{"compound": "alpha-Al2O3", "space_group": "R-3c", "method": "GW (G₀W₀@r2SCAN)", "calculated E_gap [eV]": 9.70, "measured": "band gap = 9.0 eV (sapphire)"}
{"compound": "BaCdGeS4", "space_group": "Fdd2", "method": "TASK", "calculated E_g^dir − E_g (TASK) [eV]": 0.00}
{"compound": "Co3P", "space_group": "Pnma", "system": "(210) surface", "method": "r2SCAN meta-GGA", "surface energy per unit area [J/m^2]": 1.66}
{"compound": "YWN3", "space_group": "C2/c", "method": "r2SCAN meta-GGA", "volume [Å^3/atom]": 15.2}